{"formula": "ordered Sn0.5Si0.5O2", "sg": "P-421m, #113", "case": "Ti substitutional on Sn (Ti_{Sn}), 1 in every 4 substituted", "xc": "WC", "calculated largest gap near EF [eV]": 1.672, "calculated ε(lowest unoccupied) − ε(highest occupied) [eV]": 1.672}
{"formula": "ordered AlAs0.5Sb0.5", "sg": "P2, #3", "xc": "HSE06@PBE", "calculated largest gap near EF [eV]": 1.709, "calculated ε(lowest unoccupied) − ε(highest occupied) [eV]": 1.709}